Simulation summary

Q: What does RPBE give for a single Cu adatom on W(110) with 0.25 ML Ir substituted into the top layer (remark: the same calculation in r2SCAN+rVV10 missed its lab check on metal adatoms; the added element's arrangement is assumed)?
A: The adsorption energy relative to the free atom (negative = bound) is -3.022 eV.

Q: What does GGA-PBEsol give for a F monomer on Cu(111) (remark: not checked against measurements)?
A: The adsorption energy relative to the free atom (negative = bound) is -4.133 eV.

Q: What does RPBE give for a single Cu adatom on Ru(0001) with Ta in a quarter of its top layer (remark: the same calculation in r2SCAN+rVV10 missed its lab check on metal adatoms; the added element's arrangement is assumed)?
A: The adsorption energy relative to the free atom (negative = bound) is -3.018 eV.

Task: estimate the r2SCAN+rVV10 result for a Mo self-adatom on Mo(110) with 25 at.% Cr in the outermost layer (remark: this method missed its lab check on metal adatoms; the added element's arrangement is assumed).
Answer: adsorption energy relative to the free atom (negative = bound) -4.873 eV

Q: What does RPBE give for the Cu monomer on a monolayer of Nb strained pseudomorphically to Ta(110) (remark: the same calculation in r2SCAN+rVV10 missed its lab check on metal adatoms; the added element's arrangement is assumed)?
A: The adsorption energy relative to the free atom (negative = bound) is -2.976 eV.